Calculated properties

We ran CHGNet 0.3.0 (machine-learned potential) on sodium ferrite (R-3m) (-0.8% uniaxial deformation along [0001]) and found that its energy relative to the unstrained cell is 0.254 meV/atom and its uniaxial stress, positive in tension is -0.915 GPa.
We ran GGA-PBE on Ca2HfO6Zr (P4/mmm) (remark: without LO-TO splitting) and found that its top optical phonon is 800 cm⁻¹.